Simulation summary

Task: estimate the r2SCAN+rVV10 result for a sheet of In7GaSe5S3 (space group Pm) (1 layer) (remark: doubtful).
Answer: E<sub>vac</sub> − E<sub>VBM</sub> 6.26 eV